Calculated properties

Within r2SCAN+SOC, NbMoSi2C4 in P3m1 (at 4 GPa) is found to have a D(E) averaged from about 0.2 eV below to about 0.2 eV above EF of 0.435 states/eV per atom.

Sc2ZnSnO6 (scandium zinc tin oxide) in R3 (-2% uniaxial strain along [0001]) was studied in r2SCAN meta-GGA, where its volume equals 11.5 Å^3/atom.

Within HSE06 hybrid DFT, hcp Cd in P63/mmc (-2.25% uniaxial strain along [11-20], other dimensions held) is found to have a theoretical bandgap of 0.00 eV. As measured, unstrained Cd (P63/mmc) has a band gap of 0 eV (a metal, no gap).

Within DFT (PBEsol), YScF6 in Fm-3m is found to have a modulus of rigidity (Hill average) of 35.32 GPa, a VRH-averaged elastic modulus E of 93.19 GPa, a single-crystal elastic constant C11 of 227.5 GPa, a single-crystal elastic constant C12 of 15.19 GPa and a single-crystal elastic constant C44 of 13.17 GPa.

CdS2SeZn2 in R3m was studied in BEEF-vdW, where its volume equals 23.6 Å^3/atom.

Within DFT (PBEsol), Y2ZnSnN4 (yttrium zinc tin nitride) in Pm is found to have an E_f of -0.75 eV atom⁻¹.

ordered RuAl0.75In2.25 in P1 (+1.2% biaxial strain in the (001) plane) was studied in SevenNet-l3i5 (machine-learned potential), where its lowest optical-branch frequency at the BZ center (negative for an imaginary mode) equals 32.61 cm-1.

CaRh2Zn2B (calcium rhodium zinc boride) in P4/mmm was studied in vdW-DF-cx, where its D(E) averaged from about 0.2 eV below to about 0.2 eV above EF equals 0.366 states/eV per atom.

Cs2O5SSe in P1 was studied in r2SCAN meta-GGA, where its Debye temperature from elastic wave velocities equals 137.9 K.

Within DFT (PBEsol), AsBaFe2Sb in I4mm (on the lattice of BaMn2SbAs) is found to have a magnetic moment per atom of 0.19 μ_B/atom.

Within vdW-DF, LaIr2Al2 intermetallic in I4/mmm is found to have a D(E) averaged from about 0.2 eV below to about 0.2 eV above EF of 0.520 states/eV per atom.

ordered In0.25Al0.75P0.5Sb0.5 in Cm (-2% biaxial strain in the (001) plane) was studied in r2SCAN+SOC, where its strain energy equals 7.836 meV atom⁻¹ and its average in-plane normal stress (+ tensile, − compressive) equals -2.473 GPa.

Within PET-OMAD-S (machine-learned potential), ZrPdSi in P-6m2 is found to have a single-crystal elastic constant C44 of 79.74 GPa, a max. Γ phonon freq. (computed cell) of 354.1 cm-1, a Poisson's ratio from the Hill-averaged bulk and shear moduli of 0.303, a longitudinal wave velocity of the polycrystalline aggregate of 5.625 km/s, a transverse elastic wave velocity in the polycrystal of 2.990 km/s and a Debye temperature from elastic wave velocities of 391.2 K.

Within DFT-LDA, IrCuAl2 intermetallic in Fm-3m is found to have a volume of 13.0 Å^3/atom.

zinc-blende indium antimonide in F-43m (+1.2% uniaxial strain along [110]) was studied in GAM, where its strain energy equals 0.693 meV atom⁻¹ and its uniaxial stress (+ tensile, − compressive) equals 0.542 GPa.

Within HSE06 hybrid DFT, Mg5InGa in P4/mmm is found to have a theoretical bandgap of 0.00 eV.